the gas-phase dissociative ionization e⁻ + nOctSH → CH3CH2CH2CH2CH2CH2CH2CH2S + H⁺ + 2 e⁻ (parent molecule: 1-octanethiol) was studied in PBE0-D3(BJ)//ωB97X-D3(BJ) (remark: not checked against measurements), where its thermochemical threshold at 0 K equals 17.18 eV.
the gas-phase DI channel e⁻ + RhClBr → 2e⁻ + RhCl⁺ + Br was studied in B2GP-PLYP-D3(BJ)//ωB97X-D3(BJ) (remark: not checked against measurements), where its thermochemical threshold at 0 K equals 11.54 eV.
Within r2SCAN-D4//ωB97X-D3(BJ), the gas-phase ion-pair formation e⁻ + W(CO)(PH3) → W(PH3)⁻ (rearranged) + CO⁺ + e⁻ (remark: not checked against measurements) is found to have a thermochemical threshold at 0 K of 13.96 eV.
the gas-phase dissociative ionization e⁻ + AsOCl2 → AsOCl⁺ + Cl + 2 e⁻ was studied in B2GP-PLYP-D3(BJ)//ωB97X-D3(BJ) (remark: not checked against measurements), where its thermochemical threshold at 0 K equals 11.91 eV.
the gas-phase dissociative ionization e⁻ + SeH(iPr) → SeH⁺ + iPr + 2 e⁻ was studied in ωB97M-V//ωB97X-D3(BJ) (remark: not checked against measurements), where its thermochemical threshold at 0 K equals 12.29 eV.
Within PBE0-D3(BJ)//ωB97X-D3(BJ), the gas-phase ion-pair formation e⁻ + AlCp → Al⁺ + Cp⁻ + e⁻ (remark: not checked against measurements) is found to have a thermochemical threshold at 0 K of 8.33 eV.
electron-impact cracking of ZrF4(NH3) gas to ZrF4⁺ + NH3 + 2e⁻ was studied in PBE0-D3(BJ)//ωB97X-D3(BJ) (remark: not checked against measurements), where its thermochemical threshold at 0 K equals 14.57 eV.
the reaction Ge(OH)3(g) + e⁻ → Ge(OH)2(g) + OH⁺(g) + 2e⁻ was studied in B2GP-PLYP-D3(BJ)//ωB97X-D3(BJ) (remark: not checked against measurements), where its thermochemical threshold at 0 K equals 15.00 eV.